Simulation summary

Pb at the Al position (Pb(Al)) in AlK₃O₃ (space group C2/m) (1 out of 4) was studied in DD-r2SCANH, where its calculated highest occupied to lowest unoccupied eigenvalue gap equals 3.578 eV, its total spin magnetic moment of the cell equals 1 μB and its highest spin magnetic moment among all atomic sites equals 0.270 μB.
ZrSc₂N₃ (space group P-3m1) was studied in GGA-PBEsol, where its D(E) averaged from about 0.2 eV below to about 0.2 eV above EF equals 0.172 states/eV per atom.
Pd2SnP (space group Pnma) was studied in HSE, where its D(E) averaged from about 0.4 eV below to about 0.4 eV above EF equals 0.220 states/eV per atom.
Within r²SCAN, the Ge₃Se₂Te(010) surface (space group P2₁/m) (t_film = 6.1 Å) (remark: doubtful: it includes the strain energy of another functional's geometry) is found to have a surface energy σ of 0.31 J m-2.